Calculated properties

Calculations on the reaction Hf(dmae)3* + F* → Hf vacancy + HfF(dmae)3(g) (dmae = 2-dimethylaminoethoxide) at a top Hf atom (originally bonded to 6 F) on HfF4(100) (1.52 nm² cell) with ωB97M-V//r²SCAN+rVV10 (remark: not checked against measurements; a state may be metastable) yield a desorption energy of the etch product of 4.64 eV.